Computed values

1. CoCuAl2 in Cmme: PET-OMat-S (machine-learned potential) bulk modulus B_0 143 GPa
2. LaPtPb₂Si in I4mm, -2.4% uniaxial strain along [110]: HSE12 electronic density of states near the Fermi level (within about 0.2 eV) 0.243 states/eV per atom
3. TaNi₂Mo₈ in C2/m: HSE06 formation energy 0.18 eV per atom
4. HgCoC4N4Se4 in I-4, +1.6% biaxial strain in the (001) plane: HSE06 out-of-plane strain ε_⊥ for the (001) orientation -1.971 %
5. Ni₈As₂P in C2/m, -1.6% biaxial strain in the (001) plane: HISS electronic density of states near the Fermi level (within about 0.4 eV) 0.288 states/eV per atom
6. C₂HCl₅ in Pnma, at 1.5 GPa: r²SCAN+D3(BJ) conduction-band effective mass 2.04 m_e
7. In3Sb2As in I-4m2: MACE-MPA-0 (machine-learned potential) softest optical mode frequency at q = 0 (negative if unstable) 43.67 cm⁻¹
8. half-Heusler hafnium nickel tin in F4̄3m: PBEsol bulk modulus B_0 139 GPa